Calculated properties

HfCl4 adsorbed on a full inhibitor layer of 1,2-ethanedithiol (bound by ethanedithiol + NH2* → C2H5S2* + NH3; 3.4 per nm²), less one molecule per cell, on NH2/NH-terminated amorphous Si3N4 (4.3 NH2/nm², 4.3 NH/nm²) (1.16 nm² periodic slab model) was studied in rev-vdW-DF2//r2SCAN+rVV10 (remark: not checked against measurements; one patch of a glass that a learned potential made; the reference layer relaxed to a lower form; the slab has a lower form), where its ΔE_ads for the molecularly adsorbed state (negative = stable) equals -1.03 eV.
Bis(ethylbenzene)molybdenum adsorbed on a full inhibitor layer of trimethoxy(propyl)silane (bound by Si(nPr)(OMe)3 → SiC5H13O2* + CH3O*; 1.7 per nm²), less one molecule per cell, on bare TiN(100) (1.78 nm² cell) was studied in rev-vdW-DF2//r2SCAN+rVV10 (remark: not checked against measurements; its electronic state is in doubt), where its ΔE_ads for the molecularly adsorbed state (negative = stable) equals -0.81 eV.